Simulation summary

r2SCAN+rVV10 run on a-SiO2 surface at a coverage of 4.1 OH/nm², band of the rock of SiH3 bonded to O (2 modes per cell) at the reacting site after the step O-H* + SiH3(NiPr2) → O-SiH3* + HNiPr2, simulation cell of 1.5 nm² (remark: not checked against measurements; one small patch, and a learned potential made the glass; the product may have lower forms; less sure, as it couples to atoms that were held) finished: IR intensity per cell from the dynamic dipole normal to the surface = 75 km/mol
HSE06 run on monoclinic Ga2O3, Rh_Ga defect, charge +2, spin 1, on the Ga site with 6 O at a mean 2.00 Å, about Cs symmetry, nucleus: Ga with 4 O at 1.81 to 1.91 Å, 3.41 Å from the atom with the most spin, mean of 2 alike (remark: the isotropic part lacks core polarization) finished: isotropic hyperfine parameter a(⁶⁹Ga) = -14.8 MHz, ⁶⁹Ga anisotropic hyperfine parameter b (A∥ = a + 2b) = 0.82 MHz
r2SCAN+rVV10 run on amorphous GeSe, reaction Ge-Se + CH3OH → Ge-OCH3 + H-Se of one molecule with one Ge-Se bond, at one 2.42 Å bond picked as typical, with the attacked Ge bonded to 3 Se and 1 Ge, and the leaving Se to 2 Ge at an angle of 93° to the bond (remark: not checked against measurements; a learned potential made the glass) finished: energy of the pre-reaction complex relative to the gas-phase molecule and the bare glass = 1.03 eV
ωB97M-V/C-PCM//B3LYP-D4 run on water-phase oxidation of Si-Si in the silicon model cluster SiH(SiH3)F-SiH3 by H2O2 with the F⁻ anion, +3 explicit H2O, [preassociated etchant] = 1 M, stepwise oxidation (remark: this method missed its lab check; no saddle was found, so a constrained structure stands in for it) finished: Gibbs free energy of the first transition state (Si-O bond formation and H transfer) relative to the separated reactants at 25 °C = 36.7 kJ/mol
RPBE//rev-vdW-DF2 run on CH3 on CO-precovered Ru(10-15) (8.9 CO/nm²), A = 1.35 nm² (remark: the same calculation in rev-vdW-DF2 missed its lab check on clean surfaces; the layer rearranges into a higher form than its reference, and a lower one may exist; the search may have missed a lower arrangement of the layer) finished: adsorption energy ΔE_ads (exothermic negative) = -0.73 eV, weakening of adsorption relative to the clean surface (positive if weaker) = 1.39 eV
r2SCAN on r2SCAN+rVV10 geometries run on a-HfO2 with OH coverage of 6.7 nm⁻², F atom (bonded to S, and to Hf of the surface) of intact adsorbed SF4, coverage = 0.84/nm2 (remark: one small patch, and a learned potential made the glass) finished: net Bader charge of the fluorine atom in the ground state = -0.66 e, Bader charge of F with the core hole (hole charge included) = 0.01 e, gain in QTAIM electron population of the adsorbate due to the core hole (exaggerates the charge transfer) = 0.23
r2SCAN+rVV10 run on H-covered GaN(0001)-2×2 with N adatoms, reaction SiH2Cl2(g) + H* → SiH2Cl* + HCl(g) (exchange with a surface group; the molecule's Cl atom bonds to the surface group's H atom, and the rest of the molecule stays on the surface) at a surface N adatom, 1.05 nm² cell (remark: not checked against measurements) finished: adsorption energy before reaction, E(adsorbed) − E(separated) = -0.37 eV, net reaction energy including product desorption, from separated reactants to separated products = -0.11 eV, pre-desorption reaction energy, from separated reactants to adsorbed products = -0.55 eV, E_des of the gaseous product = 0.44 eV
r2SCAN on HSE06 geometries run on BN (F-43m), C on B's site next to S on N's site, charge +1, spin 1/2, about C3v symmetry, nucleus: N with 1 C at 1.46 Å and 3 B at 1.56 to 1.61 Å, 1.46 Å from the atom with the most spin, mean of 3 alike finished: e²Qq/h (¹⁴N) = 2.66 MHz, spin density integrated over the atom's Voronoi cell = 0.003 electrons
transition-state theory with Eckart tunneling on PW6B95-D3(BJ)//ωB97X-D3(BJ) run on the gas-phase abstraction Cu(Me-amd) + H → Cu(CH3NC(CH2)NCH3) + H2, Me-amd: N,N'-dimethylacetamidinate (remark: not checked against measurements) finished: log₁₀[k_∞(100 °C)/(cm³ molec⁻¹ s⁻¹)] = -13.9, log₁₀[k_∞(200 °C)/(cm³ molec⁻¹ s⁻¹)] = -13.4, log₁₀[k_∞(300 °C)/(cm³ molec⁻¹ s⁻¹)] = -12.9, log₁₀[k_∞(400 °C)/(cm³ molec⁻¹ s⁻¹)] = -12.6
r²SCAN run on amorphous oxide of In and Zn in the atomic ratio 5:1, O atom (bonded to 3 In and 1 Zn; 3.71 Å from the defect) at interstitial H (charge +1; as a hydroxyl; nearest metals In at 2.6 Å, In at 2.7 Å, In at 2.8 Å, In at 2.9 Å and In at 3.1 Å) (remark: such values missed their lab check; a learned potential made the glass) finished: ¹⁷O quadrupole coupling constant (C_Q) = 3.14 MHz, quadrupolar asymmetry = 0.32
RPBE//rev-vdW-DF2 run on reaction Si3H8(a) + F(a) → SiH3SiH2SiH2(a) + HF(a) on Si-terminated (112) tetragonal MoSi2 precovered to 14.5 F per nm², A = 1.24 nm² (remark: the layer has a lower arrangement that the search missed; the barrier may be far too high, as the path may not begin at the reactant's lowest pose; the surface itself rearranges; the layer rearranges into a higher form than its reference, and a lower one may exist; may include a further rebuilding of the surface) finished: transition-state energy relative to that on the clean surface, both referenced to the gas phase = 2.41 eV
harmonic transition-state theory on optB88-vdW//rev-vdW-DF2 run on the reaction Rh(CH2CHCHCH2)(Cp)* → Rh(Cp)* + CH2CHCHCH2* on Rh(111) precovered with 5.7 NH per nm², 1.57 nm² cell (remark: the same calculation in rev-vdW-DF2 missed its lab check on clean surfaces' barriers; the barrier may be too high, as the path starts above the reactants' lowest state; the saddle has no imaginary mode on a rigid slab; DFT didn't follow the whole path; may be too fast, as any rise to the separated fragments isn't counted) finished: log10 of the reactive sticking coefficient at 300 °C, neglecting site blocking by the layer = -3.2
r²SCAN run on NbSi2 (P6222), vacancy-mediated Fe diffusion, substitutional on the Nb site, paired with V_Nb (remark: not checked against measurements; an upper bound; activation energies built on it missed their lab check) finished: E_m (3D) = 4.77 eV, maximum saddle-point energy of the dopant-moving jumps, with the lowest dopant–vacancy pair as zero = 4.30 eV
RPBE ΔSCF on r2SCAN+rVV10 geometries run on bare (001) surface of C54-TiSi2, C atom (in C6H18N3Ti; bonded to 3 H and N; 5.1 Å above the adsorbate-free surface's top heavy atom; one of 5 alike) of reacted TiCp(NMe2)3 (split into C6H18N3Ti (on Si and Ti) and C5H5 (on Ti)), coverage = 0.64/nm2 (remark: not checked against measurements; the thin slab distorts; the surface is metastable, as it has a lower form; other products may be lower; the hole is probably overscreened in this small cell; a charge-transfer final state, so the main line may lie higher) finished: core-level C 1s binding-energy shift (relative to C bonded to 3 H and N in gaseous TiCp(NMe2)3, after adding the adsorbate-free surface's work function) = -0.98 eV
GGA-PBEsol run on polar orthorhombic (Pca21) HfO2 with La on 6.25% of the cation sites and compensating vacancies on 1.56% of the O sites, (111) film at +1% biaxial strain, one quasi-random Hf30La2O63 cell, uniform polarization reversal with the polar and spacer layers swapping roles (remark: not checked against measurements) finished: energy offset of the reversed-polarization state from the starting state, without dopant migration = 22.2 meV per formula unit, ferroelectric polarization P_s along c, half of the total reversal 2P_s = 42.5 μC/cm²
r²SCAN run on LiF (Fm-3m), tensile loading in the [110] direction, uniaxial stress state (remark: past the first instability in r2SCAN) finished: Li-F bond length (most elongated bond of this type) under a tensile strain of 15% = 2.151 Å, Li-F bond length (most elongated bond of this type) under a tensile strain of 17.5% = 2.180 Å, Li-F bond length (most elongated bond of this type) under a tensile strain of 20% = 2.211 Å, Li-F bond length (most elongated bond of this type) under a tensile strain of 22.5% = 2.241 Å, Li-F bond length (most elongated bond of this type) under a tensile strain of 25% = 2.272 Å, Li-F bond length (most elongated bond of this type) under a tensile strain of 27.5% = 2.305 Å